According to PBEsol on rescaled r²SCAN geometries, migration of the Cl interstitial in orthorhombic molybdenum mononitride (MoN) (Pnma) (in its equilibrium configuration Cl kicks out a host N atom and occupies its site) (remark: not checked against measurements; the small cell strains the interstitial, raising its energy; the small cell strains the saddle, raising its energy; an unconverged hop may be higher; a lower path may have been missed) has an activation energy for migration along [010] neglecting zero-point energy of 5.17 eV and a ZPE-corrected migration barrier in the [010] direction (ZPE from r2SCAN) of 5.16 eV.
At the HSE06 level, a Si dangling bond (backed by three N) with added S near the interface of SiO2 on Si3N4 (6.8 Å into the amorphous Si3N4 from interface 1) (remark: one site in one model; a metastable level; the glass itself may hold the carrier; a lower structure may be missing; the passivant also bonds to other atoms; the passivant doesn't stay bonded at the defect; the defect moves or rebonds away from this site; its rebonding leaves an atom further out short of a bond; this method missed its lab check) shows a defect level (+3/+2) above EV of a-Si₃N₄ of 0.93 eV.
At the optB86b-vdW on r²SCAN geometries level, Nb on Ni's site in NiSi2 (Fm-3m) (remark: not checked against measurements) shows a solution energy of Nb relative to bulk Nb and bulk Ni of 2.65 eV.
According to r²SCAN+rVV10, the band of the Hf-O stretch of OH bonded to two Hf (mixed with the Hf-F stretch of F bonded to Hf and W; the higher in wavenumber of 2 such; one mode per cell) at the reacting site after the step O-H* + WF6 → O-WF5* + HF on hydroxylated monoclinic HfO2(-111), with 2.3 terminal OH and 2.3 bridging OH per nm² (1.3 nm² cell) (remark: not checked against measurements; other bonds also changed, which the equation doesn't show; the product may have lower forms; less sure, as it couples to atoms that were held) has an infrared band strength per cell for out-of-plane polarisation of 4.0 km/mol.
At the rev-vdW-DF2//r²SCAN+rVV10 level, the reaction N(surface) + H2O(g) + 1/2 H2(g) → O(surface) + NH3(g) on initially bare NbN(100), after replacing 5.2 N per nm² by O (0.78 nm² cell) (remark: not checked against measurements; the slab may be too thin) shows a ΔEr averaged over coverage from 0 to this value of -0.21 eV and a mean ΔE_rxn from 2.6 nm⁻² up to this coverage of -0.31 eV.
At the LAK on r²SCAN geometries level, an In atom (bonded to 5 O; 3.92 Å from the defect) at an O vacancy (charge 0; the missing O was bonded to 4 In; nearest metals In at 2.0 Å, In at 2.0 Å, In at 2.5 Å, In at 2.6 Å and In at 3.3 Å) in a-InZnO (In:Zn = 2:1) (remark: such values missed their lab check, which had only other elements; a learned potential made the glass; it may ionize in a larger cell; includes a lasting rearrangement of the glass) shows a nuclear quadrupole interaction constant C_Q(¹¹⁵In) of -228 MHz.
At the rev-vdW-DF2//r²SCAN+rVV10 level, the ligand transfer F* + SiCl(CH3)3 → Cl* + SiF(CH3)3, which hands Cl to a top Al atom (originally bonded to 3 O and 3 F) on fluorinated (0001)-oriented alpha-phase Al₂O₃, fluorine areal density 15.3×10¹⁴ cm⁻² (in-plane supercell area: 1.37 nm2) (remark: not checked against measurements; a surface atom is also pulled from its site) shows a reaction energy from the separated reactants to the adsorbed products, before desorption of 1.29 eV.
At the transition-state theory with Eckart tunneling on PBE0-D3(BJ)//ωB97X-D3(BJ) level, the gas-phase silylation reaction VCl₄ + SiH₄ → V(SiH₃)Cl₃ + HCl (remark: not checked against measurements) shows a base-10 logarithm of the limiting high-pressure rate constant k∞ in cm³ molecule⁻¹ s⁻¹ at 100 °C of -32.1, a base-10 logarithm of the limiting high-pressure rate constant k∞ in cm³ molecule⁻¹ s⁻¹ at 200 °C of -27.9, a base-10 logarithm of the limiting high-pressure rate constant k∞ in cm³ molecule⁻¹ s⁻¹ at 300 °C of -25.1 and a base-10 logarithm of the limiting high-pressure rate constant k∞ in cm³ molecule⁻¹ s⁻¹ at 400 °C of -23.1.
At the r²SCAN on HSE06 geometries level, Be incorporated on the Ga sublattice in monoclinic gallium oxide (q = 0, S = 1/2, 4-fold coordinated Ga site with a mean O–Ga distance of 1.84 Å, approximate Cs symmetry) shows an integrated spin density summed over all Be sites of -0.01 electrons, an integrated spin density summed over all Ga sites of -0.02 electrons and an integrated spin density summed over all O sites of 1.03 electrons.
At the DD-PBE0 on HSE06 geometries level, an Y–F defect pair (Y(Zr)–F(O)) in monoclinic zirconia (charge +1, spin 1/2, on the O site with 3 Zr at a mean 2.09 Å, about C1 symmetry, nucleus: Zr with 7 O at 2.05 to 2.28 Å, 2.18 Å from the atom with the most spin) shows an e²qQ/h (⁹¹Zr) of 19.8 MHz and a net unpaired spin inside the atomic Voronoi polyhedron of -0.014 electrons.
At the r2SCAN level, wurtzite Zn0.67Mg0.33O with Ca on 8.33% of the cation sites (stress-free, one quasi-random Zn28Mg16Ca4O48 cell, uniform polarization reversal through the layered hexagonal structure) (remark: not checked against measurements) shows a ΔEsw (switching barrier) of 48.7 meV per formula unit, an end-point energy difference of the switching path (final minus initial) at fixed dopant arrangement of 0.1 meV per formula unit and a spontaneous polarization Ps (half the switched charge along c) of 77.4 μC/cm2.
At the r2SCAN level, an O atom (bonded to 2 In, 1 Ga and 1 Zn; 3.33 Å from the defect) at an O vacancy with one H 2.2 Å away (charge -1; as H on metal; the missing O was bonded to 1 In and 2 Ga; the metals nearest to the vacant site are Ga at 1.0 Å, Ga at 1.8 Å, In at 2.7 Å, In at 3.0 Å and Zn at 3.4 Å) in a-InGaZnO (In:Ga:Zn = 2:1:1) (remark: not checked against measurements; a learned potential made the glass; metals trap two of the electrons, and in HSE06 such forms are almost never as stable as charge +1; without the cell's charged background, about 0.2 eV higher per unit of positive charge; with the core hole its sign may differ) shows an O 1s binding energy shift without final-state effects, relative to the O average in the defect-free film of 0.18 eV and an O 1s binding energy shift in the initial-state approximation, relative to the same atom without the defect of -0.21 eV.